Calculated properties

crystal, case, theory, remark, core-level Zr 3d binding-energy shift (relative to the same atom without the defect) [eV]
orthorhombic Hf0.5Zr0.5O2(100) on amorphous SiO2, Zr atom (bonded to 6 O at 2.08 to 2.45 Å and 1 F at 2.16 Å; bonded to the added F; 1.8 Å into the orthorhombic Hf0.5Zr0.5O2 from the interface) at an O vacancy with added F (charge -1; 0.7 Å into the orthorhombic Hf0.5Zr0.5O2 from the interface) in a stack, r²SCAN ΔSCF on HSE06 geometries, atoms' shifts narrowly missed their lab check; one small model of the interface; the alloy is an ordered stand-in, -1.83